When half-Heusler TaFeSb in F-43m (+1.6% biaxial strain in the (111) plane) is calculated with MS1, the calculated smallest direct gap is 1.579 eV.
We ran SevenNet-l3i5 (machine-learned potential) on Al2C3N6 in R-3c, No. 167 and found that its elastic stiffness c44 is 35.76 GPa, its Voigt-Reuss-Hill Poisson ratio ν_VRH is 0.299, its longitudinal sound velocity v_l (polycrystalline) is 8.531 km/s, its polycrystalline transverse sound velocity is 4.567 km/s and its Debye temperature Θ_D from the average sound velocity is 683.2 K.
We ran MS1 on ScAlO3 in R32, No. 155 and found that its calculated band gap E_g is 5.02 eV.
When NbBS in R-3m, No. 166 is calculated with rVV10, the elastic stiffness c33 is 85.66 GPa, the elastic stiffness c44 is 17.07 GPa and the Voigt-Reuss-Hill Poisson ratio ν_VRH is 0.250.